{"formula": "VNi2Ga", "sg": "No. 139", "case": "(100) face, 5.9 Å thick", "xc": "DFT-r2SCAN", "remark": "doubtful: it includes the strain energy of another functional's geometry", "surface energy [J/m²]": 2.09}
{"formula": "Ca2Au2AsSb", "sg": "No. 156", "case": "(11-20) face, 4.5 Å thick", "xc": "DFT-HSE06", "remark": "doubtful: it includes the strain energy of another functional's geometry", "surface energy [J/m²]": 0.72}
{"formula": "BaMnP2Se8", "sg": "No. 147", "case": "(10-10) face, 10.5 Å thick", "xc": "DFT-r2SCAN", "surface energy [J/m²]": 0.12}
{"formula": "LaRuIn", "sg": "P-62m", "case": "(10-10) surface, 12.9 Å film", "xc": "r²SCAN+SOC", "remark": "doubtful: it includes the strain energy of another functional's geometry", "surface energy [J/m²]": 0.98}
{"formula": "RbLiSnCl6", "sg": "No. 149", "case": "(11-20) face, 9.7 Å thick", "xc": "DFT-r2SCAN", "surface energy [J/m²]": 0.26}
{"formula": "Co8Al", "sg": "No. 139", "case": "(110) face, 10.5 Å thick", "xc": "DFT-r2SCAN", "surface energy [J/m²]": 2.54}
{"formula": "Ta4Mo", "sg": "No. 166", "case": "(0001) face, 9.4 Å thick", "xc": "DFT-HSE06", "remark": "doubtful: it includes the strain energy of another functional's geometry", "surface energy [J/m²]": 3.60}
{"formula": "NbPd7", "sg": "I4/mmm", "case": "(100) surface, 5.9 Å film", "xc": "PET-MAD-S 1.6 (machine-learned potential)", "surface energy [J/m²]": 1.99}
{"formula": "Fe5Ir4", "sg": "I4/mmm", "case": "(110) surface, 11.0 Å film", "xc": "optPBE-vdW", "remark": "doubtful: it includes the strain energy of another functional's geometry", "surface energy [J/m²]": 2.63}
{"formula": "TaMo2Si6", "sg": "No. 12", "case": "(100) face, 11.8 Å thick", "xc": "DFT-r2SCAN", "surface energy [J/m²]": 2.44}
{"formula": "Sr2Cu3O5", "sg": "No. 65", "case": "(100) face, 3.9 Å thick", "xc": "MACE-MPA-0 (machine-learned potential)", "surface energy [J/m²]": 0.88}
{"formula": "Ag2Zn8Ga", "sg": "No. 12", "case": "(001) face, 6.3 Å thick", "xc": "HISS", "remark": "doubtful: it includes the strain energy of another functional's geometry", "surface energy [J/m²]": 0.98}
{"formula": "BiAlO3", "sg": "No. 62", "case": "(100) face, 5.4 Å thick", "xc": "DFT-PBEsol", "surface energy [J/m²]": 0.78}
{"formula": "TaPd8", "sg": "No. 139", "case": "(100) face, 16.5 Å thick", "xc": "BLYP", "remark": "doubtful: it includes the strain energy of another functional's geometry", "surface energy [J/m²]": 1.25}
{"formula": "Co3Pt4Cu", "sg": "No. 123", "case": "(110) face, 5.7 Å thick", "xc": "DFT-r2SCAN", "surface energy [J/m²]": 2.14}
{"formula": "Ga2PBi", "sg": "I-42d", "case": "(110) surface, 10.4 Å film", "xc": "SCAN", "remark": "doubtful: it includes the strain energy of another functional's geometry", "surface energy [J/m²]": 0.61}
{"formula": "HfRhPdSn", "sg": "F-43m", "case": "(110) surface, 9.2 Å film", "xc": "DFT-PBEsol", "surface energy [J/m²]": 1.45}
{"formula": "InGaAl3Sb5", "sg": "No. 160", "case": "(11-20) face, 6.6 Å thick", "xc": "DFT (LDA)", "remark": "doubtful: it includes the strain energy of another functional's geometry", "surface energy [J/m²]": 0.69}
{"formula": "Zr5RhZn4", "sg": "No. 123", "case": "(110) face, 7.0 Å thick", "xc": "DFT-PBEsol", "surface energy [J/m²]": 1.84}
{"formula": "tetragonal iron disilicide", "case": "(001) face, 10.2 Å thick", "xc": "DFT-r2SCAN", "surface energy [J/m²]": 2.32}
{"formula": "BeAg2SnS4", "sg": "I-4", "case": "(100) surface, 11.3 Å film", "xc": "DFT-PBEsol", "surface energy [J/m²]": 0.72}
{"formula": "Pt2Ni3", "sg": "No. 139", "case": "(101) face, 7.9 Å thick", "xc": "CHGNet 0.3.0 (machine-learned potential)", "surface energy [J/m²]": 1.60}
{"formula": "Sr3Zn2Sn4", "sg": "No. 12", "case": "(010) face, 9.3 Å thick", "xc": "DFT-HSE06", "remark": "doubtful: it includes the strain energy of another functional's geometry", "surface energy [J/m²]": 0.65}
{"formula": "Ti2NbIn", "sg": "No. 225", "case": "(110) face, 11.6 Å thick", "xc": "DFT-PBEsol", "surface energy [J/m²]": 1.96}
{"formula": "Ca2YAg", "sg": "P4mm", "case": "(110) surface, 10.3 Å film", "xc": "r²SCAN+SOC", "remark": "doubtful: it includes the strain energy of another functional's geometry", "surface energy [J/m²]": 0.67}
{"formula": "FeIr2Pd", "sg": "No. 166", "case": "(11-20) face, 5.4 Å thick", "xc": "SevenNet-l3i5 (machine-learned potential)", "surface energy [J/m²]": 1.94}
{"formula": "CaPtP", "sg": "Pmc21", "case": "(110) surface, 3.8 Å film", "xc": "r²SCAN+D3(BJ)", "surface energy [J/m²]": 1.32}
{"formula": "Zr6PdSe2", "sg": "No. 189", "case": "(10-10) face, 6.4 Å thick", "xc": "PET-MAD-S 1.6 (machine-learned potential)", "surface energy [J/m²]": 1.30}
{"formula": "Y2PdGe", "sg": "No. 11", "case": "(001) face, 14.5 Å thick", "xc": "DFT (LDA)", "remark": "doubtful: it includes the strain energy of another functional's geometry", "surface energy [J/m²]": 1.39}
{"formula": "Al5P2AsSb2", "sg": "No. 44", "case": "(100) face, 6.1 Å thick", "xc": "DFT-PBEsol", "surface energy [J/m²]": 0.79}
{"formula": "MnFe3CoNi", "sg": "No. 99", "case": "(110) face, 5.2 Å thick", "xc": "DFT-PBEsol", "remark": "doubtful: the run may have ended in a false, metastable or unconverged electronic or spin state", "surface energy [J/m²]": 3.04}
{"formula": "YSc2Sb3", "sg": "No. 139", "case": "(100) face, 4.2 Å thick", "xc": "DFT-r2SCAN", "surface energy [J/m²]": 0.90}